r2SCANh, of the electrons alone, at long wavelengths run on Rb2S4Te [C2/m, No. 12] finished: double refraction = 0.861, refractive index n = 2.289
r2SCAN, of the electrons alone, at long wavelengths run on NNaO2 [Imm2, No. 44] finished: double refraction = 0.289, refractive index n = 1.479 [experimental value: refractive index 1.616 (single crystal, at 1529.5 nm, greatest principal value)]
r2SCAN, of the electrons alone, at long wavelengths run on ScInS3 [Cmc21] finished: double refraction = 0.446, refractive index n = 2.434
r2SCAN+U, of the electrons alone, at long wavelengths run on GaO9V3 [C2/m, No. 12] finished: double refraction = 0.315, refractive index n = 2.312
r2SCANh, of the electrons alone, at long wavelengths run on K2PbO3 [Cmc21] finished: double refraction = 0.246, refractive index n = 1.805
HSEsol, of the electrons alone, at long wavelengths run on ordered Mg0.5Cd0.5Te0.25S0.75 [C2, No. 5] finished: double refraction = 0.010, refractive index n = 2.213
r2SCAN, of the electrons alone, at long wavelengths run on Ge3Mg2O8 [P4332, No. 212] finished: double refraction = 0.000, refractive index n = 1.797
HSE06, on the structure from r2SCAN+U, of the electrons alone, at long wavelengths run on BaFe2O4 [Cmc21, No. 36] finished: double refraction = 0.075, refractive index n = 1.977
r2SCANh, of the electrons alone, at long wavelengths run on LaGaTe2 [R-3m] finished: double refraction = 0.000, refractive index n = 3.059
r2SCAN, of the electrons alone, at long wavelengths run on ordered GaSe0.5S0.5 [P-3m1, No. 164] finished: double refraction = 0.350, refractive index n = 2.508
r2SCANh, of the electrons alone, at long wavelengths run on alpha-BiO4Ta finished: double refraction = 0.054, refractive index n = 2.247
HSE06, on the structure from r2SCAN+U, of the electrons alone, at long wavelengths run on CoNiO12V4 [C2, No. 5] finished: double refraction = 0.082, refractive index n = 2.024
r2SCAN, of the electrons alone, at long wavelengths run on CuLi3Nb4O12 [P1, No. 1] finished: double refraction = 0.153, refractive index n = 2.411
HSE06, on the structure from r2SCAN+U, of the electrons alone, at long wavelengths run on corundum-type V2O3 [R-3c] finished: double refraction = 0.005, refractive index n = 2.387
B3LYP, of the electrons alone, at long wavelengths run on Ruddlesden-Popper Ba2O4Pb [I4/mmm, No. 139] finished: double refraction = 0.032, refractive index n = 2.089
r2SCANh, of the electrons alone, at long wavelengths run on B3Li3O9Sb2 [P21/c, No. 14] finished: double refraction = 0.154, refractive index n = 1.843